We ran DFT (r2SCAN) on YHf$_{2}$N$_{3}$ (space group #164) and found that its difference in reflectivity between polarization directions at a wavelength of 633 nm is 2 points, its imaginary part of the interband dielectric function averaged over 800–2500 nm is 10.5, its spectrally averaged (700–1350 nm) volume-normalised absorption of a small nanosphere in water is 1.3 μm² per μm³ and its spectrally averaged (400–700 nm) volume-normalised absorption of a small nanosphere in water is 59.1 μm² per μm³. When Ca2AlTiO5 (space group Ima2, no. 46) is calculated with DFT (r2SCAN), the difference in reflectivity between polarization directions at a wavelength of 633 nm is 8 points, the imaginary part of the interband dielectric function averaged over 800–2500 nm is 1.2, the spectrally averaged (700–1350 nm) volume-normalised absorption of a small nanosphere in water is 14.64 μm² per μm³ and the spectrally averaged (400–700 nm) volume-normalised absorption of a small nanosphere in water is 1.6 μm² per μm³. When Cu2MnAlSe4 (space group I-4, no. 82) is calculated with DFT (r2SCAN), the difference in reflectivity between polarization directions at a wavelength of 633 nm is 1 points, the imaginary part of the interband dielectric function averaged over 800–2500 nm is 6.2, the spectrally averaged (700–1350 nm) volume-normalised absorption of a small nanosphere in water is 14.2 μm² per μm³ and the spectrally averaged (400–700 nm) volume-normalised absorption of a small nanosphere in water is 4.6 μm² per μm³. When HfN (space group #194) is calculated with DFT (r2SCAN), the difference in reflectivity between polarization directions at a wavelength of 633 nm is 13 points, the imaginary part of the interband dielectric function averaged over 800–2500 nm is 29.0, the spectrally averaged (700–1350 nm) volume-normalised absorption of a small nanosphere in water is 2.68 μm² per μm³ and the spectrally averaged (400–700 nm) volume-normalised absorption of a small nanosphere in water is 24.8 μm² per μm³. When La3Ta2N6 (space group I4/mmm) is calculated with DFT (r2SCAN), the difference in reflectivity between polarization directions at a wavelength of 633 nm is 5 points. We ran DFT (r2SCAN) on Nd$_{5}$Se$_{7}$ (space group #12) and found that its difference in reflectivity between polarization directions at a wavelength of 633 nm is 5 points, its imaginary part of the interband dielectric function averaged over 800–2500 nm is 3.4, its spectrally averaged (700–1350 nm) volume-normalised absorption of a small nanosphere in water is 6.2 μm² per μm³ and its spectrally averaged (400–700 nm) volume-normalised absorption of a small nanosphere in water is 2.2 μm² per μm³. We ran DFT (r2SCAN) on Sc3Se3S (space group I4132) and found that its difference in reflectivity between polarization directions at a wavelength of 633 nm is 0 points, its imaginary part of the interband dielectric function averaged over 800–2500 nm is 3.6, its spectrally averaged (700–1350 nm) volume-normalised absorption of a small nanosphere in water is 12.1 μm² per μm³ and its spectrally averaged (400–700 nm) volume-normalised absorption of a small nanosphere in water is 8.8 μm² per μm³. We ran DFT (r2SCAN) on Ba$_{3}$Ru$_{2}$O$_{9}$ (space group #167) and found that its difference in reflectivity between polarization directions at a wavelength of 633 nm is 5 points, its imaginary part of the interband dielectric function averaged over 800–2500 nm is 0.7, its spectrally averaged (700–1350 nm) volume-normalised absorption of a small nanosphere in water is 1.06 μm² per μm³ and its spectrally averaged (400–700 nm) volume-normalised absorption of a small nanosphere in water is 7.7 μm² per μm³. When ScHfN2 (space group I41/amd) is calculated with DFT (r2SCAN), the difference in reflectivity between polarization directions at a wavelength of 633 nm is 4 points and the CIELAB a* − b* is -106.4. We ran DFT (r2SCAN) on TaWS4 (space group P-6m2) and found that its difference in reflectivity between polarization directions at a wavelength of 633 nm is 12 points. We ran DFT-PBEsol on Ca$_{2}$YSe$_{3}$ (space group #164) (wavelength: 633, thickness: 10) and found that its difference in reflectivity between polarization directions at a wavelength of 633 nm is 1 points. When Cs$_{2}$Li$_{2}$As (space group #164) is calculated with DFT (r2SCAN), the difference in reflectivity between polarization directions at a wavelength of 633 nm is 7 points. We ran DFT (r2SCAN) on YMgO (space group #64) and found that its difference in reflectivity between polarization directions at a wavelength of 633 nm is 48 points, its imaginary part of the interband dielectric function averaged over 800–2500 nm is 43.2, its spectrally averaged (700–1350 nm) volume-normalised absorption of a small nanosphere in water is 2.0 μm² per μm³ and its spectrally averaged (400–700 nm) volume-normalised absorption of a small nanosphere in water is 50.1 μm² per μm³. We ran DFT (r2SCAN) on Ba$_{3}$Ru$_{2}$O$_{7}$ (space group #139) and found that its difference in reflectivity between polarization directions at a wavelength of 633 nm is 1 points, its imaginary part of the interband dielectric function averaged over 800–2500 nm is 5.5, its spectrally averaged (700–1350 nm) volume-normalised absorption of a small nanosphere in water is 20.3 μm² per μm³ and its spectrally averaged (400–700 nm) volume-normalised absorption of a small nanosphere in water is 4.9 μm² per μm³. When Sr2BiO4 (space group Pbam) is calculated with DFT (r2SCAN), the difference in reflectivity between polarization directions at a wavelength of 633 nm is 5 points, the imaginary part of the interband dielectric function averaged over 800–2500 nm is 0.0, the spectrally averaged (700–1350 nm) volume-normalised absorption of a small nanosphere in water is 1.48 μm² per μm³ and the spectrally averaged (400–700 nm) volume-normalised absorption of a small nanosphere in water is 5.4 μm² per μm³. We ran DFT (r2SCAN) on Cs$_{2}$CuCrS$_{4}$ (space group #70) and found that its difference in reflectivity between polarization directions at a wavelength of 633 nm is 11 points, its imaginary part of the interband dielectric function averaged over 800–2500 nm is 1.2, its spectrally averaged (700–1350 nm) volume-normalised absorption of a small nanosphere in water is 2.14 μm² per μm³ and its spectrally averaged (400–700 nm) volume-normalised absorption of a small nanosphere in water is 10.1 μm² per μm³. When Sr5Bi3O12 (space group P-1) is calculated with DFT (r2SCAN), the difference in reflectivity between polarization directions at a wavelength of 633 nm is 7 points, the imaginary part of the interband dielectric function averaged over 800–2500 nm is 0.6, the spectrally averaged (700–1350 nm) volume-normalised absorption of a small nanosphere in water is 2.34 μm² per μm³ and the spectrally averaged (400–700 nm) volume-normalised absorption of a small nanosphere in water is 7.2 μm² per μm³. When Ruddlesden–Popper Sr$_{3}$Rh$_{2}$O$_{7}$ is calculated with DFT (r2SCAN), the difference in reflectivity between polarization directions at a wavelength of 633 nm is 15 points, the imaginary part of the interband dielectric function averaged over 800–2500 nm is 3.8, the spectrally averaged (700–1350 nm) volume-normalised absorption of a small nanosphere in water is 3.1 μm² per μm³ and the spectrally averaged (400–700 nm) volume-normalised absorption of a small nanosphere in water is 20.1 μm² per μm³.